First-principles data

When the (010) surface of Sc2WBiO8 (space group Cmmm) (10.3 Å film) is calculated with r2SCAN+rVV10, the work function is 6.02 eV.